Computed values

DFT (r2SCAN) predicts that I2 K1 O8 V1 (P2$_{1}$/c) has a V/N of 15.7 Å3/atom.

DFT (r2SCAN) predicts that LiPuOSe (P4/nmm) has a V/N of 17.9 Å3/atom.

DFT (r2SCAN) gives SrYRh$_{4}$ intermetallic (F$\bar{4}$3m) a V/N of 18.2 Å3/atom.

DFT (r2SCAN) gives Li3U3VSe8 (R-3m) a V/N of 24.4 Å3/atom.